Calculated properties

r²SCAN predicts that an O atom (bonded to 1 In and 2 Ga; 2.77 Å from the defect) at an O vacancy holding two H (charge 0; as two H on metals; the missing O was bonded to 1 In and 2 Ga; nearest metals Ga at 2.0 Å, Ga at 2.2 Å, In at 2.3 Å, Ga at 2.8 Å and Ga at 3.5 Å) in amorphous indium-gallium oxide (1:2 In:Ga) (remark: such values missed their lab check; a learned potential made the glass) has an electric quadrupole coupling constant C_Q of the O-17 nucleus of 4.73 MHz and an EFG tensor asymmetry of 0.69.

HSE06 on r²SCAN geometries gives an O atom (bonded to 4 Zn; to 5 Zn without the defect; 3.51 Å from the defect) at interstitial H (charge +1; as a hydroxyl; nearest metals Zn at 2.4 Å, Zn at 2.6 Å, Zn at 2.6 Å, Zn at 2.8 Å and Zn at 2.9 Å) in amorphous indium-zinc oxide (1:5 In:Zn) (remark: such values missed their lab check; a learned potential made the glass; includes a lasting rearrangement of the glass) an electric quadrupole coupling constant C_Q of the O-17 nucleus of -1.96 MHz.

LAK on r²SCAN geometries gives an O atom (bonded to 2 Ga and 1 Zn; to 2 Ga and 2 Zn without the defect; 1.80 Å from the defect) at an O vacancy holding two H (charge +2; as one H on metal and a hydroxyl; the missing O was bonded to 4 Zn; nearest metals Zn at 1.8 Å, Zn at 1.9 Å, Zn at 2.1 Å, Zn at 2.4 Å and Zn at 3.4 Å) in amorphous gallium-zinc oxide (1:2 Ga:Zn) (remark: such values missed their lab check; a learned potential made the glass) an electric quadrupole coupling constant C_Q of the O-17 nucleus of -4.30 MHz.

r²SCAN gives an O atom (bonded to 4 Zn; 3.78 Å from the defect) at an O vacancy holding one H (charge -1; as H on metal; the missing O was bonded to 1 Ga and 2 Zn; nearest metals Ga at 1.5 Å, Zn at 1.5 Å, Zn at 1.9 Å, Zn at 3.1 Å and Zn at 3.2 Å) in amorphous gallium-zinc oxide (1:5 Ga:Zn) (remark: such values missed their lab check; a learned potential made the glass; it may ionize in a larger cell; metals trap two of the electrons, and in HSE06 such forms are almost never as stable as charge +1) an electric quadrupole coupling constant C_Q of the O-17 nucleus of 2.15 MHz and an EFG tensor asymmetry of 0.24.

HSE06 on r²SCAN geometries gives an O atom (bonded to 1 Ga and 2 Zn; to 1 Ga and 3 Zn without the defect; 2.61 Å from the defect) at an O vacancy holding one H (charge +1; as H on metal; the missing O was bonded to 1 Ga and 3 Zn; nearest metals Zn at 1.8 Å, Zn at 1.8 Å, Zn at 2.7 Å, Zn at 2.9 Å and Ga at 2.9 Å) in amorphous In-Ga-Zn oxide (In:Ga:Zn = 1:3:6) (remark: such values missed their lab check; a learned potential made the glass; includes a lasting rearrangement of the glass) an electric quadrupole coupling constant C_Q of the O-17 nucleus of 4.84 MHz.

LAK on r²SCAN geometries gives an O atom (bonded to 1 In and 2 Ga; 3.66 Å from the defect) at interstitial H (charge +1; as a hydroxyl; nearest metals Ga at 2.5 Å, Ga at 2.5 Å, Ga at 3.3 Å, Zn at 3.4 Å and Ga at 3.5 Å) in amorphous In-Ga-Zn oxide (In:Ga:Zn = 1:3:2) (remark: such values missed their lab check; a learned potential made the glass) an electric quadrupole coupling constant C_Q of the O-17 nucleus of 5.08 MHz.

LAK on r²SCAN geometries predicts that an O atom (bonded to 1 In, 1 Ga and 1 Zn; 3.30 Å from the defect) at interstitial H (charge +1; as a hydroxyl; nearest metals In at 2.7 Å, In at 2.8 Å, Zn at 2.8 Å, Zn at 2.8 Å and Ga at 3.1 Å) in amorphous phase of In-Ga-Zn-O with 2:1:3 cation stoichiometry (remark: such values missed their lab check; a learned potential made the glass; includes a lasting rearrangement of the glass) has an electric quadrupole coupling constant C_Q of the O-17 nucleus of 4.65 MHz.

r²SCAN predicts that an O atom (bonded to 2 In and 2 Zn; 3.60 Å from the defect) at an O vacancy (charge +2; the missing O was bonded to 3 In and 1 Zn; nearest metals In at 2.3 Å, In at 2.5 Å, In at 2.6 Å, In at 2.8 Å and Zn at 2.9 Å) in amorphous indium-zinc oxide (2:1 In:Zn) (remark: such values missed their lab check; a learned potential made the glass; includes a lasting rearrangement of the glass) has an electric quadrupole coupling constant C_Q of the O-17 nucleus of -2.36 MHz and an EFG tensor asymmetry of 0.68.

r²SCAN predicts that an O atom (bonded to 2 In and 2 Zn; 3.30 Å from the defect) at an O vacancy holding one H (charge +1; as H on metal; the missing O was bonded to 1 In, 1 Ga and 2 Zn; nearest metals Ga at 1.8 Å, Zn at 2.2 Å, In at 2.5 Å, Zn at 2.9 Å and Ga at 3.2 Å) in amorphous In-Ga-Zn oxide (In:Ga:Zn = 1:1:2) (remark: such values missed their lab check; a learned potential made the glass) has an electric quadrupole coupling constant C_Q of the O-17 nucleus of -4.64 MHz and an EFG tensor asymmetry of 0.52.

r²SCAN gives an O atom (bonded to 3 Ga; 2.50 Å from the defect) (the lower in coupling of 2 such) at an O vacancy holding two H (charge +2; as one H on metal and a hydroxyl; the missing O was bonded to 3 Ga; nearest metals Ga at 1.8 Å, Ga at 2.0 Å, Ga at 2.2 Å, Ga at 3.1 Å and Zn at 3.6 Å) in amorphous Ga-Zn oxide (Ga:Zn = 5:1) (remark: such values missed their lab check; a learned potential made the glass) an electric quadrupole coupling constant C_Q of the O-17 nucleus of 2.19 MHz and an EFG tensor asymmetry of 0.48.

r²SCAN predicts that an O atom (bonded to 1 In and 2 Ga; to 1 In, 2 Ga and 1 Zn without the defect; 2.00 Å from the defect) at an O vacancy (charge +2; the missing O was bonded to 1 In and 2 Ga; nearest metals Ga at 2.1 Å, Ga at 2.3 Å, In at 3.2 Å, In at 3.4 Å and Ga at 3.5 Å) in amorphous In-Ga-Zn oxide (In:Ga:Zn = 1:2:1) (remark: such values missed their lab check; a learned potential made the glass; the structure isn't a minimum in HSE06; includes a lasting rearrangement of the glass) has an electric quadrupole coupling constant C_Q of the O-17 nucleus of -3.78 MHz and an EFG tensor asymmetry of 0.41.

LAK on r²SCAN geometries predicts that an O atom (bonded to 1 In, 2 Ga and 1 Zn at 1.86 to 2.22 Å) in amorphous phase of In-Ga-Zn-O with 3:2:1 cation stoichiometry (melt-quench model no. 4, without defects) (remark: such values missed their lab check; a learned potential made the glass) has an electric quadrupole coupling constant C_Q of the O-17 nucleus of 2.45 MHz.

LAK on r²SCAN geometries gives an O atom (bonded to 1 In, 1 Ga and 2 Zn; 3.46 Å from the defect) at an O vacancy with one H 4.2 Å away (charge -1; as H on metal; the missing O was bonded to 2 In, 1 Ga and 1 Zn; the metals nearest to the vacant site are In at 1.6 Å, In at 2.0 Å, Zn at 2.2 Å, Ga at 3.3 Å and Ga at 3.4 Å) in amorphous InGaZnO4 (remark: such values missed their lab check; a learned potential made the glass; metals trap two of the electrons, and in HSE06 such forms are almost never as stable as charge +1) an electric quadrupole coupling constant C_Q of the O-17 nucleus of -3.73 MHz.

LAK on r²SCAN geometries gives an O atom (bonded to 2 In, 1 Ga and 1 Zn at 1.93 to 2.40 Å) in amorphous phase of In-Ga-Zn-O with 2:3:1 cation stoichiometry (melt-quench model no. 7, without defects) (remark: such values missed their lab check; a learned potential made the glass) an electric quadrupole coupling constant C_Q of the O-17 nucleus of -2.21 MHz.

r²SCAN with semicore states predicts that an O atom (bonded to 3 In and 1 Ga at 1.82 to 2.35 Å) in amorphous indium-gallium oxide (3:1 In:Ga) (melt-quench model no. 5, without defects) (remark: such values missed their lab check; a learned potential made the glass) has an electric quadrupole coupling constant C_Q of the O-17 nucleus of -2.93 MHz.

r²SCAN predicts that an O atom (bonded to 4 In; 2.72 Å from the defect) at an O vacancy holding one H (charge +1; as H on metal; the missing O was bonded to 4 In; nearest metals In at 2.2 Å, In at 2.2 Å, In at 2.5 Å, In at 2.6 Å and Ga at 3.6 Å) in amorphous indium-gallium oxide (2:1 In:Ga) (remark: such values missed their lab check; a learned potential made the glass) has an electric quadrupole coupling constant C_Q of the O-17 nucleus of -2.83 MHz and an EFG tensor asymmetry of 0.89.

LAK on r²SCAN geometries predicts that an O atom (bonded to 3 In and 1 Zn; 3.37 Å from the defect) at an O vacancy holding two H (charge +2; as one H on metal and a hydroxyl; the missing O was bonded to 3 In; nearest metals In at 2.0 Å, In at 2.1 Å, In at 2.3 Å, Zn at 3.4 Å and In at 3.6 Å) in amorphous In-Zn oxide (In:Zn = 5:1) (remark: such values missed their lab check; a learned potential made the glass) has an electric quadrupole coupling constant C_Q of the O-17 nucleus of 1.92 MHz.

LAK on r²SCAN geometries predicts that an O atom (bonded to 3 Ga; 3.51 Å from the defect) at an O vacancy holding one H (charge -1; as H on metal; the missing O was bonded to 3 Ga; nearest metals Ga at 1.4 Å, Ga at 1.5 Å, Ga at 2.6 Å, Ga at 2.8 Å and Ga at 3.4 Å) in Ga2O3 (amorphous) (remark: such values missed their lab check; a learned potential made the glass; the structure isn't a minimum in HSE06; metals trap two of the electrons) has an electric quadrupole coupling constant C_Q of the O-17 nucleus of 5.48 MHz.

LAK on r²SCAN geometries predicts that an O atom (bonded to 2 In and 1 Ga at 1.83 to 2.36 Å) in amorphous indium-gallium oxide (1:1 In:Ga) (melt-quench model no. 8, without defects) (remark: such values missed their lab check; a learned potential made the glass) has an electric quadrupole coupling constant C_Q of the O-17 nucleus of 5.16 MHz.

r²SCAN gives an O atom (bonded to 1 In and 2 Ga; to 1 In and 3 Ga without the defect; 2.04 Å from the defect) at an O vacancy holding two H (charge +2; as one H on metal and a hydroxyl; the missing O was bonded to 1 In, 1 Ga and 2 Zn; nearest metals Zn at 1.9 Å, Zn at 2.0 Å, Ga at 2.2 Å, In at 2.4 Å and Ga at 3.5 Å) in amorphous phase of In-Ga-Zn-O with 1:4:1 cation stoichiometry (remark: such values missed their lab check; a learned potential made the glass; the structure isn't a minimum in HSE06) an electric quadrupole coupling constant C_Q of the O-17 nucleus of 5.45 MHz and an EFG tensor asymmetry of 0.60.

r²SCAN with semicore states predicts that an O atom (bonded to 2 Ga and 1 Zn at 1.84 to 1.97 Å) (the higher in coupling of 2 such) in amorphous gallium-zinc oxide (2:1 Ga:Zn) (melt-quench model no. 6, without defects) (remark: such values missed their lab check; a learned potential made the glass) has an electric quadrupole coupling constant C_Q of the O-17 nucleus of 5.32 MHz.

HSE06 on r²SCAN geometries predicts that an O atom (bonded to 2 In and 1 Ga; 3.16 Å from the defect) at an O vacancy holding one H (charge +1; as H on metal; the missing O was bonded to 2 In and 2 Zn; nearest metals Zn at 1.9 Å, Zn at 1.9 Å, In at 2.1 Å, In at 2.5 Å and Zn at 3.7 Å) in amorphous In-Ga-Zn oxide (In:Ga:Zn = 3:1:1) (remark: such values missed their lab check; a learned potential made the glass) has an electric quadrupole coupling constant C_Q of the O-17 nucleus of 3.92 MHz.

HSE06 on r²SCAN geometries predicts that an O atom (bonded to 4 In; 2.49 Å from the defect) at two interstitial H from a split H2 (charge 0; as one H on metal and a hydroxyl; the metals nearest to either H are In at 1.9 Å, In at 2.1 Å, In at 2.6 Å, In at 2.6 Å and In at 3.1 Å) in In2O3 (amorphous) (remark: such values missed their lab check; a learned potential made the glass; includes a lasting rearrangement of the glass) has an electric quadrupole coupling constant C_Q of the O-17 nucleus of -0.88 MHz.

r²SCAN predicts that an O atom (bonded to 3 In and 1 Zn; 3.45 Å from the defect) at an O vacancy (charge +2; the missing O was bonded to 2 In and 2 Zn; nearest metals In at 2.2 Å, Zn at 2.3 Å, Zn at 2.5 Å, In at 2.7 Å and Zn at 2.9 Å) in amorphous In-Zn oxide (In:Zn = 1:1) (remark: such values missed their lab check; a learned potential made the glass; includes a lasting rearrangement of the glass) has an electric quadrupole coupling constant C_Q of the O-17 nucleus of -0.97 MHz and an EFG tensor asymmetry of 0.59.